The point defect Vac_O in theta-Al2O3 (charge -1, spin 1/2, on the O site with 3 Al at a mean 1.79 Å, about Cs symmetry, nucleus: O with 3 Al at 1.75 to 1.87 Å, 5.73 Å from the atom with the most spin) was studied in PBEsol on HSE06 geometries, where its Fermi contact hyperfine coupling a_iso of ¹⁷O equals -4.25 MHz, its anisotropic ¹⁷O hyperfine coupling constant b (A∥ = a + 2b) equals -1.69 MHz, its CQ(¹⁷O) equals 3.06 MHz and its Voronoi atomic spin population ρ equals 0.021 electrons.

The (Mg_Zn + Vac_Zn) complex in wurtzite ZnO in P63mc, No. 186 (charge +1, spin 3/2, about Cs symmetry, nucleus: O with 2 Zn at 1.91 Å and 1 Mg at 1.92 Å, 3.44 Å from the atom with the most spin) was studied in DD-PBE0 on HSE06 geometries, where its Fermi contact hyperfine coupling a_iso of ¹⁷O equals -7.05 MHz, its anisotropic ¹⁷O hyperfine coupling constant b (A∥ = a + 2b) equals -6.94 MHz, its CQ(¹⁷O) equals 2.33 MHz and its Voronoi atomic spin population ρ equals 0.141 electrons.

The (Vac_O + Vac_Si) complex in hafnon (HfSiO4) (charge -1, spin 1/2, about C1 symmetry, nucleus: O with 2 Hf at 2.05 to 2.13 Å and 1 O at 2.22 Å, with the most spin) was studied in HSE06 (remark: this charge is never the stable one), where its Fermi contact hyperfine coupling a_iso of ¹⁷O equals -62.5 MHz, its anisotropic ¹⁷O hyperfine coupling constant b (A∥ = a + 2b) equals -130 MHz, its CQ(¹⁷O) equals -14.8 MHz, its EFG asymmetry (Vxx − Vyy)/Vzz equals 0.26, its Voronoi atomic spin population ρ equals 0.869 electrons and its PAW-sphere s spin population of the atom equals 0.014 electrons.

Within HSE06, C on O's site next to Sn on Si's site in alpha-quartz SiO2 in P3221 (charge +1, spin 1/2, about C1 symmetry, nucleus: O with 1 C at 1.36 Å and 1 Si at 1.68 Å, 1.36 Å from the atom with the most spin) (remark: this charge is never the stable one) is found to have a Fermi contact hyperfine coupling a_iso of ¹⁷O of -8.76 MHz, an anisotropic ¹⁷O hyperfine coupling constant b (A∥ = a + 2b) of -18.8 MHz, a CQ(¹⁷O) of -9.93 MHz, an EFG asymmetry (Vxx − Vyy)/Vzz of 0.27, a Voronoi atomic spin population ρ of 0.102 electrons and a PAW-sphere s spin population of the atom of 0.001 electrons.

Within DD-PBE0 on HSE06 geometries, the point defect Cr_Ga in indium gallium zinc oxide InGaZnO4 in P2/m, No. 10 (Ga and Zn ordered in rows, charge +1, spin 1, about Cs symmetry, nucleus: O with 1 Cr at 1.90 Å and 3 In at 2.23 to 2.27 Å, 1.9 Å from the atom with the most spin) is found to have a Fermi contact hyperfine coupling a_iso of ¹⁷O of 2.34 MHz, an anisotropic ¹⁷O hyperfine coupling constant b (A∥ = a + 2b) of 2.18 MHz, a CQ(¹⁷O) of -2.01 MHz and a Voronoi atomic spin population ρ of 0.023 electrons.

The (F_O + Vac_O) complex in monoclinic HfO2 (charge -2, spin 1/2, on the O site with 4 Hf at a mean 2.20 Å and the O site with 3 Hf at a mean 2.08 Å, about C1 symmetry, nucleus: O with 3 Hf at 2.02 to 2.11 Å, 3.63 Å from the atom with the most spin) was studied in DD-PBE0 on HSE06 geometries, where its Fermi contact hyperfine coupling a_iso of ¹⁷O equals -7.31 MHz, its anisotropic ¹⁷O hyperfine coupling constant b (A∥ = a + 2b) equals -1.94 MHz, its CQ(¹⁷O) equals 1.03 MHz and its Voronoi atomic spin population ρ equals 0.043 electrons.

Within PBEsol on HSE06 geometries, La on Zr's site in HfZrO4 in Pc (polar orthorhombic phase, Hf and Zr in alternate (001) planes, charge +2, spin 3/2, about C1 symmetry, nucleus: O with 1 O at 2.09 Å, 2 Zr at 2.20 to 2.27 Å and 2 Hf at 2.21 to 2.32 Å, 6.37 Å from the atom with the most spin) (remark: a lower, rearranged state exists; the ground state is unsure; the defect's images may have set the spin's place) is found to have a Fermi contact hyperfine coupling a_iso of ¹⁷O of -15.4 MHz, an anisotropic ¹⁷O hyperfine coupling constant b (A∥ = a + 2b) of -18.5 MHz, a CQ(¹⁷O) of -5.21 MHz and a Voronoi atomic spin population ρ of 0.352 electrons.

Within r²SCAN on HSE06 geometries, the (O_i + O_i) complex in monoclinic Ga2O3 (charge +1, spin 1/2, about C1 symmetry, nucleus: O with 1 O at 1.31 Å and 2 Ga at 2.03 to 2.08 Å, 1.31 Å from the atom with the most spin) (remark: this charge is never the stable one; in a test radical the isotropic part was over 25% off the all-electron value) is found to have a Fermi contact hyperfine coupling a_iso of ¹⁷O of -57.0 MHz and an anisotropic ¹⁷O hyperfine coupling constant b (A∥ = a + 2b) of -68.9 MHz.

Within DD-PBE0 on HSE06 geometries, the point defect Cu_Ti in rutile TiO2 (charge -2, spin 1/2, about C2h symmetry, nucleus: O with 2 Ti at 1.82 to 1.91 Å and 1 Cu at 2.10 Å, 2.1 Å from the atom with the most spin, mean of 2 alike) is found to have a Fermi contact hyperfine coupling a_iso of ¹⁷O of -17.8 MHz, an anisotropic ¹⁷O hyperfine coupling constant b (A∥ = a + 2b) of -8.05 MHz, a CQ(¹⁷O) of -1.86 MHz and a Voronoi atomic spin population ρ of 0.044 electrons.

The point defect Ca_In in cubic In2O3 (charge 0, spin 1/2, on the In site with 6 O at a mean 2.18 Å, about C1 symmetry, nucleus: O with 4 In at 2.12 to 2.25 Å, 2.71 Å from the atom with the most spin) was studied in PBEsol on HSE06 geometries (remark: a lower, rearranged state exists), where its Fermi contact hyperfine coupling a_iso of ¹⁷O equals -4.00 MHz, its anisotropic ¹⁷O hyperfine coupling constant b (A∥ = a + 2b) equals -17.8 MHz, its CQ(¹⁷O) equals -2.42 MHz and its Voronoi atomic spin population ρ equals 0.111 electrons.